DFT results

gallium in place of germanium at site 10, coordinated to 8 Ti and 1 Si, inside the amorphous Ti0.62(Si,Ge)0.38 layer contacting the Si0.5Ge0.5 substrate (sample 1)
functional: a tunnelling model on HSE06+SOC
log10 of the specific contact resistance in Ω cm²: -8.85

Σ5(310) copper grain boundary with the atoms at its most open and most crowded sites removed
functional: PET-MAD (a learned potential)
E_seg per defect: -0.97 eV
GB expansion eGB: 0.264 angstrom

boron impurity occupying silicon site 2 in plane 2, surrounded by 4 Si, at an amorphous Ti0.50Si0.50 contact on silicon (sample 10)
functional: DFT-r2SCAN
ΔV (doped − undoped): -11.5 Å^3
residual energy after dopant removal: 0.00046 eV
absolute residual volume change after dopant removal: 0.063 Å^3

thorium (111) surface with adsorbed O atoms
functional: PET-MAD (a learned potential)
oxygen adsorption energy (θ = 1/4 ML): -6.39 eV
adsorption energy of oxygen on increasing the coverage from 1/4 to 1/2 ML: -6.53 eV
ΔE_ads(O, 1/2 → 1 ML): -6.51 eV
surface-normal vibrational wavenumber of O at 1/4 ML: 356 1/cm